Calculated properties

We ran r²SCAN+rVV10 on C<sub>8</sub>H<sub>4</sub>N<sub>4</sub>O<sub>2</sub>Pb(111) (space group C222<sub>1</sub>) (H-terminated, with N beneath, from the bulk band edges) and found that its conduction band minimum below the vacuum level is 3.0 eV.
When Ca<sub>2</sub>PtO<sub>4</sub>(010) (space group Pbam) (Ca-terminated, with O beneath, from the bulk band edges) is calculated with r²SCAN, the conduction band minimum below the vacuum level is 2.5 eV.
We ran HSE06 on tetragonal spinel CuCr<sub>2</sub>O<sub>4</sub>(110) (terminated by half a plane of Cu, with 2 O beneath, from the bulk band edges) and found that its conduction band minimum below the vacuum level is 4.4 eV.
We ran r²SCAN+rVV10 on Sb<sub>16</sub>Se<sub>21</sub>S<sub>3</sub>(001) (space group P-1) (terminated by 3 Se, with S and 4 Sb beneath, from the bulk band edges) and found that its conduction band minimum below the vacuum level is 4.2 eV.